Calculated properties

harmonic transition-state theory on optB88-vdW//rev-vdW-DF2 run on decomposition SiClF3* → SiClF2* + F* over MnP-structured RhSi (011), Si termination, axes b < a < c (remark: the same calculation in rev-vdW-DF2 missed its lab check on barriers) finished: log10 k_fwd (s⁻¹) at 200 °C = 4.2, log10 k_fwd (s⁻¹) at 300 °C = 5.6, log10 k_fwd (s⁻¹) at 400 °C = 6.5, log10 of the reverse rate constant in s⁻¹ at 300 °C, per site at unit coverages = -3.3, common logarithm of the reaction probability per molecule striking the surface from the gas at 300 °C = -6.9
transition-state theory on HSE06-D3(BJ)//r²SCAN+rVV10 run on amorphous Si3N4 with 4.3 NH2 and 4.3 NH per nm², reaction N-H* + MoO2Cl2 → N-MoO2Cl* + HCl at a full inhibitor layer of 1,2,4-triazole (bound by triazole + NH2* → C2H2N3* + NH3; 3.4 per nm²), less one molecule per cell,, 1.16 nm² cell, gas at 10 Pa (remark: not checked against measurements; its edge-sharing tetrahedra may be unusually reactive; one patch of a glass that a learned potential made; the slab has a lower form; with estimated vibrations) finished: log10 of the site-normalized net reaction rate in s⁻¹ at 250 °C, with competing channels neglected = -1.4, log10 of the site-normalized net reaction rate in s⁻¹ at 400 °C, with competing channels neglected = -1.0, log10 of the site-normalized net reaction rate in s⁻¹ at 550 °C, with competing channels neglected = -1.0
PBEsol ΔSCF on r²SCAN+rVV10 geometries run on hydroxylated monoclinic HfO2(-111), with 2.3 terminal OH and 2.3 bridging OH per nm², O atom (bonded to C and Hf, and to Hf of the surface) of intact adsorbed Hf(MeCp)2Me(OMe), coverage 0.76 per nm² (remark: not checked against measurements) finished: core-level O 1s binding-energy shift (relative to O bonded to C and Hf in gaseous Hf(MeCp)2Me(OMe)) = 0.06 eV
ωB97M-V//ωB97X-D3(BJ) run on gas-phase dissociation SiMe3(dmp) → SiMe2(dmp) + CH3, dmp: 3-dimethylaminopropyl (remark: not checked against measurements) finished: 0 K bond dissociation energy = 3.99 eV
r2SCAN meta-GGA run on amorphous InGaZnO4 of low density (5.53 g/cm³), H atom (neighbours Zn at 1.69 Å (which has 3 O), Zn at 1.69 Å (3 O); nearest O at 2.74 and 2.88 Å) at an O vacancy holding one H (charge -1; as H on metal; the missing O was bonded to 1 Ga and 3 Zn; nearest metals Zn at 2.0 Å, Ga at 2.2 Å, Zn at 2.5 Å, Zn at 2.5 Å and Zn at 2.7 Å) (remark: such values missed their lab check, which had only other elements; a learned potential made the glass; it may ionize in a larger cell; metals trap two of the electrons, and in HSE06 such forms are almost never as stable as charge +1) finished: ²H quadrupolar coupling constant (C_Q) = 0.066 MHz, asymmetry parameter of the nuclear quadrupole interaction = 0.31
r²SCAN+rVV10 run on shorted parallel-plate capacitor made of (0001)-oriented WZ AlN and (111)-oriented, silicon-terminated NiSi2 electrodes, 8 cation planes thick, fluorite-type NiSi2 strained to fit the film, abrupt single-domain model (remark: not checked against measurements) finished: avg. out-of-plane polar cation–anion offset (bulk) = 0.59 Å
r2SCAN meta-GGA run on a-In–Ga–Zn–O with cation ratio In:Ga:Zn = 1:3:2, Zn atom (bonded to 4 O at 1.90 to 2.07 Å), defect-free, quenched sample 4 (remark: such values missed their lab check; a learned potential made the glass) finished: zinc-67 quadrupolar coupling C_Q = 18.6 MHz, asymmetry parameter of the nuclear quadrupole interaction = 0.54
DD-RSH-CAM run on diamond-cubic Ge, substitutional Mo (Mo(Ge)) finished: r_min(Mo–Ge), charge state q = 0 = 2.47 Å, Mo dopant offset from the lattice site at q = 0 = 0.17 Å, r_min(Mo–Ge), charge state q = -1 = 2.46 Å, Mo dopant offset from the lattice site at q = -1 = 0.03 Å
transition-state theory on optB88-vdW//r²SCAN+rVV10 run on bare TiN(100), bis(ethylcyclopentadienyl)ruthenium adsorbed on a full inhibitor layer of methanethiol (bound by MeSH → CH3S* + ½ H2; 6.2 per nm²), less one molecule per cell,, 1.78 nm² cell, gas at 10 Pa (remark: not checked against measurements; with estimated vibrations) finished: log10(θ) at adsorption-desorption equilibrium for the intact molecule, 250 °C, reactions ignored = -7.1
ωB97M-V/SMD//B3LYP-D4 run on first TS of the aqueous AlF2(H2O)-OAl(OH)2(H2O) + H3PO4 reaction (Al-O bond breaking, cluster model of Al2O3), 3 further explicit waters, etchant at 1 mol/L, a path on which the metal first binds the new group; at this point: Al-O forms finished: Al-O WBO (bond to leaving group) = 0.45, intrinsic atomic orbital partial charge on the central aluminum atom = 1.62 e, IAO charge on the leaving O = -0.90 e, Wiberg bond index (WBI) for the incipient Al–O bond = 0.16
r2SCAN meta-GGA run on a-In–Ga–Zn–O with cation ratio In:Ga:Zn = 1:1:2, In atom (bonded to 6 O; 2.62 Å from the defect) at interstitial H (charge -1; as a hydroxyl; nearest metals Zn at 2.5 Å, In at 2.6 Å, Zn at 2.6 Å, Zn at 2.9 Å and Zn at 3.0 Å) (remark: such values missed their lab check, which had only other elements; a learned potential made the glass; it may ionize in a larger cell; metals trap two of the electrons, and in HSE06 such forms are almost never as stable as charge +1; includes a lasting rearrangement of the glass) finished: ¹¹⁵In quadrupole coupling C_Q (eQV_zz/h) = -62 MHz, asymmetry parameter of the nuclear quadrupole interaction = 0.69
r2SCAN meta-GGA run on RhLaSi3 (#107), r2SCAN structure finished: ρ₀λ product along a (constant mean free path approximation) = 16.6 ×10⁻¹⁶ Ω m², resistivity–mean free path product for transport along c, constant-λ approximation = 18.3 ×10⁻¹⁶ Ω m², resistivity × mean free path (constant MFP, based on direction-averaged conductivity) = 17.1 ×10⁻¹⁶ Ω m²
HSE06 hybrid DFT run on V_O–N complex near the a-SiO2/a-InGaZnO4 interface, model 2, 1.8 Å into the amorphous SiO2 from interface 2 (remark: one site in one model) finished: total spin magnetic moment (q = +2) = 1 Bohr magnetons, d(N–O), shortest bond of the N atom, q = +2 = 1.336 Å, IAO atomic charge of N for the defect in charge state +2 = -0.34 e, largest Hirshfeld-projected spin on any one atom, an N atom, charge state +2 = 0.59 Bohr magnetons
r²SCAN+rVV10 run on ZB GaN containing 25% magnesium and 12.5% tantalum (cation basis), stress-free, one quasi-random Ga30Mg12Ta6N48 cell (remark: not checked against measurements) finished: a = 4.586 Å
r²SCAN + defect scattering theory run on Mo (Im-3m), Br on Mo's site finished: Δρ0/c in the dilute limit = 8.53 μΩ cm per at.%
ωB97M-V//ωB97X-D3(BJ) run on gaseous Ru(PhEt)(cod), name: (1,5-cyclooctadiene)(ethylbenzene)ruthenium (remark: the ion is at best metastable) finished: weight of C-centered 2p orbitals in the relaxed anion's excess-electron orbital = 80 %, weight of Ru-centered 4d orbitals in the relaxed anion's excess-electron orbital = 6 %, fraction of the excess-electron orbital not spanned by the occupied free-atom shells at the anion equilibrium geometry = 7 %, root-mean-square radius of the excess electron's orbital at the optimized anion geometry = 2.4 Å
LAK + Boltzmann transport run on bare, flat fcc Al(100) surface, 128 Å² surface cell (remark: the same calculation in r2SCAN missed its lab check) finished: non-specularity 1 − p of electron scattering (0 if specular) = 0.069, surface-scattering contribution to the resistivity–thickness product per surface, thick-film limit = 0.80 μΩ cm nm, 1 - p, unrelaxed (0 for a specular surface) = 0.066, thickness-normalised excess resistivity Δρ·d for one surface of a thick film, 100% diffuse scattering = 11.58 μΩ cm nm
DFT-LDA run on antiparallel bilayer HfSe2 with AbC AcB stacking, under a vertical pressure of 4 GPa, sites lettered from the bottom, anions in capitals (remark: not checked against measurements) finished: theoretical energy gap = 0.19 eV
DFT-LDA run on wurtzite Al0.67Sc0.33N with Ga on 16.7% of the cation sites, (0001) film at -3% biaxial strain, one quasi-random Al24Sc16Ga8N48 cell (remark: the same calculation in HSE06 missed its lab check) finished: theoretical energy gap (counting any defect levels) = 3.46 eV
transition-state theory on rev-vdW-DF2//r²SCAN+rVV10 run on Si(001)-(2×1):H surface, apart from the reacting sites, reaction SiH2Cl2(g) → SiHCl2* + H* (dissociative adsorption) at the two atoms of one dimer (bare Ge and bare Ge), 2.36 nm² cell (remark: r2SCAN+rVV10 missed its lab check on barriers) finished: common logarithm of the barrier-crossing frequency per free site, in s⁻¹, from the gas at 1 Torr and 400 °C = -0.4, common logarithm of the barrier-crossing frequency per free site, in s⁻¹, from the gas at 1 Torr and 600 °C = 0.0, common logarithm of the barrier-crossing frequency per free site, in s⁻¹, from the gas at 1 Torr and 800 °C = 0.3, common logarithm of the barrier-crossing frequency per free site, in s⁻¹, from the gas at 1 Torr and 1000 °C = 0.6, log10 of the surface reaction rate constant in s⁻¹, starting from the adsorbed state, at 400 °C = 7.9, log10 of the surface reaction rate constant in s⁻¹, starting from the adsorbed state, at 600 °C = 8.8
HSE06 hybrid DFT run on low quartz (SiO2), P substitutional on O (P(O)), in its lowest form at each charge (remark: not checked against measurements) finished: defect relaxation volume in charge state -1 at EF = E_VBM = 28.6 Å3, relaxation volume ΔV_rel of the -1 charge state, Fermi energy at the conduction band edge = 11.8 Å3, rate of change of the formation energy with equibiaxial tensile strain in (001), charge -1, Fermi level at the top of the valence band = -117 meV/%, rate of change of the formation energy with uniaxial-stress tensile strain along [100], q = -1, Fermi energy at the valence band edge, lowest value over orientations = -79 meV/%, formation energy change per unit tensile strain under [100] uniaxial stress, highest value over orientations, q = -1, EF at the valence band maximum = -43 meV/%
r²SCAN + a Boltzmann size-effect model run on InAgLi2 (#216), (111) top surface, current along [10-1], single crystal with fully diffuse surfaces (remark: not checked against measurements; its bulk resistivity comes from a calculation that missed its lab check) finished: ρ(295 K) of a square wire, w = h = 5 nm = 28.2 μΩ·cm, ρ(295 K) of a square wire, w = h = 10 nm = 17.8 μΩ·cm, ρ(295 K) of a square wire, w = h = 20 nm = 12.6 μΩ·cm
RPBE//rev-vdW-DF2 run on CHOH adsorbed on Si-terminated t-WSi2(112) (remark: the same calculation in rev-vdW-DF2 missed its lab check; the surface itself rearranges) finished: formation energy (gas-phase references: CH4, H2O, H2) = 1.92 eV
ωB97M-V/SMD//B3LYP-D4 run on second intermediate in the aqueous cleavage of the Si-O bond of Si(OH)3-OSiH3 (a cluster model of SiO2) by HF with H3PO4, 3 further explicit waters, etchant at 1 mol/L, its parts already together, associative path; at this point: adduct finished: Si-O WBO (bond to leaving group) = 0.37, intrinsic atomic orbital partial charge on the central silicon atom = 1.93 e, IAO charge on the leaving O = -0.85 e, Wiberg bond index of the newly formed Si–F bond = 0.53
binary-encounter-Bethe (BEB) theory on Hartree-Fock orbitals with an ωB97M-V threshold run on gaseous SbMe2(NHMe), name: dimethyl(methylamido)antimony (remark: not checked against measurements) finished: 70 eV total electron ionisation (EI) cross-section = 15.7 Å², 100 eV total electron ionisation (EI) cross-section = 15.1 Å², 200 eV total electron ionisation (EI) cross-section = 11.6 Å², 500 eV total electron ionisation (EI) cross-section = 6.68 Å², 1000 eV total electron ionisation (EI) cross-section = 4.01 Å²
r²SCAN + defect scattering theory run on CuAl (C2/m), Co on Cu's site, the 4i Cu site whose nearest neighbor is Al at 2.38 Å, cell with β = 125° (remark: not checked against measurements) finished: direction-averaged residual resistivity per atomic percent in the dilute limit = 4.86 μΩ cm per at.%, Δρ0,a/c in the dilute limit = 5.59 μΩ cm per at.%, specific residual resistivity along the b axis (dilute limit) = 4.00 μΩ cm per at.%, dilute-limit defect resistivity per at.% for current along c = 4.42 μΩ cm per at.%
r2SCAN meta-GGA run on BP (#216), Frank partial bounding an intrinsic stacking fault, Burgers vector 1/3⟨111⟩, line along ⟨110⟩, fault plane (111), core structure: 5/7 ring, with every atom fourfold, dipole array with cores 13 Å apart (remark: this method missed its lab check; the cell has little or no gap, so it may not be converged; the structures' cores lie at unlike spacings) finished: mean dislocation core energy difference from the lowest r2SCAN structure, averaged over B and P cores = 0.360 eV/Å
HSE06 + Boltzmann transport with a constant mean free path run on La4B2CI5 (#12), r2SCAN structure, axes b < c < a (remark: not checked against measurements; without dispersion, so weakly bound layers or chains may lie too far apart) finished: Δρ⊥/ρ0 (orbital, averaged over three axes, Bλ = 100 T·nm) = 1.6 %, Δρ⊥/ρ0 (orbital, averaged over three axes, Bλ = 1000 T·nm) = 130 %, relative resistivity change from orbital motion in a longitudinal magnetic field, averaged over three axes at Bℓ = 100 T nm = 1.4 %, relative resistivity change from orbital motion in a longitudinal magnetic field, averaged over three axes at Bℓ = 1000 T nm = 58 %
B2GP-PLYP-D3(BJ)//ωB97X-D3(BJ) run on gas-phase reaction e + RhCl(PF3)2 → PF3⁺ + RhCl(PF3) + 2e (remark: not checked against measurements; a ground state's spin is unsure) finished: thermochemical threshold at 0 K = 13.55 eV
r²SCAN+rVV10 run on t-phase Hf0.5Zr0.5O2 (space group P42/nmc) with 6.25 cation% Ti, clamped to the polar phase's (111) plane at -1% biaxial strain, in its own lowest orientation, one quasi-random Hf15Zr15Ti2O64 cell (remark: not checked against measurements; the tetragonal cell is distorted, and is tetragonal only on average) finished: average high-frequency dielectric constant ε∞ = 4.94
RPBE//r²SCAN+rVV10 run on clean W(110) slab, etch step O3(g) → 3 O (each on 3 W) (O3 breaking its O-O bond), 1.13 nm² cell (remark: not checked against measurements) finished: reaction energy relative to the separated reactants = -12.55 eV
B2GP-PLYP-D3(BJ)//ωB97X-D3(BJ) run on gas-phase dissociative ionization e⁻ + In(MeCp) → In⁺ + MeCp + 2 e⁻ (remark: not checked against measurements) finished: thermochemical threshold at 0 K = 8.96 eV